Calculated properties

With WC, we obtain for γ-manganese(II) sulfide (at 3 GPa) (remark: not the ground state; doubtful: differences from other cells or methods may come from unequal k-meshes, smearings or other settings) a net magnetic moment of 2.3 μB/atom.
With GGA-PBEsol, we obtain for BaSrAgBi (F4̄3m) (+1% biaxial strain in the (111) plane) an energy relative to the unstrained cell of 1.154 meV/atom and a mean in-plane stress, positive in tension of 0.609 GPa.